formula, system, theory, remark, transition-state energy relative to the isolated neutral dangling bond and gas-phase H2S [eV]
a Ga dangling bond (backed by three N) near the interface of SiO2 on the polar faces of GaN, "0.7 Å into the GaN from interface 1, the Ga face, (0001), of GaN against SiO2, total charge 0, reaction: Ga• + H2S → Ga-SH + H", HSE06, "one path at one site in one model; the dangling bond's spin starts on another atom; a route with other bond changes is lower; the released atom ends up bonded, not free; not checked against measurements", 1.93
"threefold-coordinated Si atom with one dangling bond and three Si neighbours, near the interface between HfO2 and Si(001)", "0.7 Å into the Si from interface 2, the lower (001) face of Si against HfO2, total charge 0, reaction: Si• + H2S → Si-SH + H", r²SCAN, "one path at one site in one model; a route with other bond changes is lower; the released atom ends up bonded, not free; not checked against measurements", 0.40